Simulation summary

1. ordered Sn0.5Ge0.25Si0.25 [R3m], neutral Sn_{Ge}, 28-atom supercell: DFT (PBEsol) calculated ε(lowest unoccupied) − ε(highest occupied) 0.000 eV
2. Cd7S5Te2 [R3m]: DFT-LDA calculated ε(lowest unoccupied) − ε(highest occupied) 0.000 eV
3. In2AlP2As [P3m1], Ge substituting for Al, 1 in 4: PW91 (remark: doubtful: the moment doesn't fit the electron count, so bands are partly filled on this k-mesh) calculated ε(lowest unoccupied) − ε(highest occupied) 0.000 eV
4. Al5PAs4 [R3m], neutral As-on-Al antisite (site 1 of 5), 40-atom cell: DFT (PBEsol) calculated ε(lowest unoccupied) − ε(highest occupied) 0.000 eV
5. Pb3SnSe4 [Pm-3m]: DFT (r2SCAN) calculated ε(lowest unoccupied) − ε(highest occupied) 0.000 eV
6. Ga3InTeSe3 [P3m1], Br_{Te}, 1 in every 4, with -0.75% equibiaxial strain parallel to (0001) in the ordered crystal's frame: r2SCAN+D3(BJ)-ATM calculated ε(lowest unoccupied) − ε(highest occupied) 0.000 eV
7. Al3Ga2P4As [Cm], neutral As_{Al} (site 3 of 3), 30-atom supercell: PBE0@PBE calculated ε(lowest unoccupied) − ε(highest occupied) 1.115 eV
8. anti-CdCl2-type caesium oxide [R-3m], F_{O}, doped with 25% fluorine and biaxially strained by +2% in the (0001) plane: DFT (r2SCAN) calculated ε(lowest unoccupied) − ε(highest occupied) 0.000 eV
9. ordered Si0.5Ge0.5 [P-6m2], Mg_{Si} (next to 4 Si), 1-in-16 replacement: DFT (PBE) calculated ε(lowest unoccupied) − ε(highest occupied) 0.000 eV
10. Al3Ga3As5Sb [P3m1], Ge_{Ga} (site 3 of 3), 11.1% Ge doping: HSEsol calculated ε(lowest unoccupied) − ε(highest occupied) 0.000 eV
11. Cd3S2Se [P3m1], neutral V_{Se} (site 1 of 2), 36-atom supercell: DFT (PBEsol) (remark: doubtful) calculated ε(lowest unoccupied) − ε(highest occupied) 0.929 eV
12. Hg3Cd3Se5Te [P3m1], neutral V_{Se} (site 5 of 5), 36-atom supercell: PW91 calculated ε(lowest unoccupied) − ε(highest occupied) 0.000 eV
13. double perovskite barium magnesium tungstate [Fm-3m], neutral V_{Ba}, 30-atom supercell: DFT (PBEsol) calculated ε(lowest unoccupied) − ε(highest occupied) 0.000 eV
14. β-molybdenum disilicide [P6222], P_{Si}, 16.7% P doping: DFT-LDA calculated ε(lowest unoccupied) − ε(highest occupied) 0.000 eV
15. phenacite-type germanium(IV) nitride, neutral N_{i}, 28-atom supercell: HSE06@PBE calculated ε(lowest unoccupied) − ε(highest occupied) 1.982 eV, total spin magnetic moment of the cell 1 Bohr magnetons, largest on-site spin moment 0.278 Bohr magnetons
16. Al5GaN3P3 [Cm], Ge_{Al} (site 1 of 5), 1-in-15 replacement: DFT (PBE) calculated ε(lowest unoccupied) − ε(highest occupied) 0.000 eV